PBE run on CrTi₂O₆ (P4₂/mnm) finished: FM stabilisation energy against the most favourable competing order = 1.1 meV per magnetic atom
r²SCAN run on Ca₃La₃Sb₄ (P4/nmm) finished: FM stabilisation energy against the most favourable competing order = 38 meV per magnetic atom
r2SCAN+U run on LiCr₂F₆ (P4₂nm) finished: FM stabilisation energy against the most favourable competing order = -1 meV per magnetic atom
r2SCAN+rVV10 run on Na3Mn3BiP2 (C2/m) finished: FM stabilisation energy against the most favourable competing order = -456.8 meV per magnetic atom
r²SCAN run on TlGd3O6 (C2/m) finished: FM stabilisation energy against the most favourable competing order = -3 meV per magnetic atom
r²SCAN run on CuFeO(PO4) (C2/c) finished: FM stabilisation energy against the most favourable competing order = -83.5 meV per magnetic atom
r2SCAN+U run on MnGaO₂(OH)₂ (Fdd2) finished: FM stabilisation energy against the most favourable competing order = -9 meV per magnetic atom
r²SCAN run on ScMnCo₄ (F4̄3m) finished: FM stabilisation energy against the most favourable competing order = 121 meV per magnetic atom
r²SCAN run on Mn5P2Se2 (Pccm) finished: FM stabilisation energy against the most favourable competing order = -499 meV per magnetic atom
PBE run on Mn₂VCl₆ (R3̄) finished: FM stabilisation energy against the most favourable competing order = -59 meV per magnetic atom
r2SCAN+U run on Pb₂ZrVO₆ (I4mm) finished: FM stabilisation energy against the most favourable competing order = -6 meV per magnetic atom
r²SCAN run on Li₄CuZnO₄ (Pmm2) finished: FM stabilisation energy against the most favourable competing order = -2.5 meV per magnetic atom
r2SCAN+U+rVV10 run on Cs3Co2(ClO4)Cl6 (Cmm2) finished: FM stabilisation energy against the most favourable competing order = -3 meV per magnetic atom
r²SCAN run on WFeAl₄ (F222) finished: FM stabilisation energy against the most favourable competing order = 131 meV per magnetic atom
r²SCAN run on K₂WTcO₆ (P4/mmm) finished: FM stabilisation energy against the most favourable competing order = -340 meV per magnetic atom
r2SCAN+rVV10 run on BaRu2O6 (F222) finished: FM stabilisation energy against the most favourable competing order = -93 meV per magnetic atom
r2SCAN+U run on MnPdF₄ (Cmmm) finished: FM stabilisation energy against the most favourable competing order = 34 meV per magnetic atom
r²SCAN run on KSrFe2O6 (Fm-3m) finished: FM stabilisation energy against the most favourable competing order = 81 meV per magnetic atom
r²SCAN run on CaMn₃C₄ (P4̄3m) finished: FM stabilisation energy against the most favourable competing order = 97 meV per magnetic atom
r2SCAN+rVV10 run on BaFeON (Cmcm) finished: FM stabilisation energy against the most favourable competing order = -703 meV per magnetic atom
r²SCAN run on MnFeP2 (P21/m) finished: FM stabilisation energy against the most favourable competing order = -75 meV per magnetic atom
r2SCAN+U+rVV10 run on Rb₂NiFeCl₆ (P4/mmm) finished: FM stabilisation energy against the most favourable competing order = -100 meV per magnetic atom
r2SCAN+U run on LiCrTcO₄ (Cmc2₁) (remark: the magnetic order is undecided) finished: FM stabilisation energy against the most favourable competing order = -113.8 meV per magnetic atom
r²SCAN run on Mg₂ScRuO₆ (Pc) finished: FM stabilisation energy against the most favourable competing order = -16 meV per magnetic atom
r²SCAN run on LiCrH₂ (C2/m) finished: FM stabilisation energy against the most favourable competing order = -360 meV per magnetic atom
r²SCAN run on MgCoGa (Pnma) finished: FM stabilisation energy against the most favourable competing order = -72 meV per magnetic atom
r²SCAN run on TlRu2O4(PO4) (C2) finished: FM stabilisation energy against the most favourable competing order = -182 meV per magnetic atom
r2SCAN+U+rVV10 run on CuNiBr₄ (Pc) finished: FM stabilisation energy against the most favourable competing order = -3 meV per magnetic atom
r2SCAN+U run on Co2VO4 (I41/amd) finished: FM stabilisation energy against the most favourable competing order = -25 meV per magnetic atom
r2SCAN+U run on BaFe₂O₄ (Ima2) finished: FM stabilisation energy against the most favourable competing order = -320 meV per magnetic atom
r2SCAN+rVV10 run on Tl2CuMnFeS4 (P4222) finished: FM stabilisation energy against the most favourable competing order = -312.2 meV per magnetic atom
r2SCAN+U+rVV10 run on K₃Cr₄F₁₂ (R3̄) finished: FM stabilisation energy against the most favourable competing order = 13 meV per magnetic atom